{"compound": "reaction cyclo[C(CC)CCCHCHCH]* → cyclo[C(C)CCCHCHCH]* + C* on Ru(10-15)", "method": "non-spin-polarized r2SCAN+rVV10//rev-vdW-DF2 in VASP", "remark": "the same calculation in rev-vdW-DF2 missed its lab check; these minima needn't be the lowest", "Ea (forward, from the last local minimum before the TS) [eV]": 1.511, "reverse barrier from the local minimum just after the transition state [eV]": 0.705}
{"compound": "the reaction CH3CH2C(O)CHCHCHCH* → CH3CH2C(O)CHCHCCH* + H* on Mo(110)", "method": "non-spin-polarized r2SCAN+rVV10//rev-vdW-DF2 in VASP", "remark": "the same calculation in rev-vdW-DF2 missed its lab check; these minima needn't be the lowest", "Ea (forward, from the last local minimum before the TS) [eV]": 0.079, "reverse barrier from the local minimum just after the transition state [eV]": 1.109}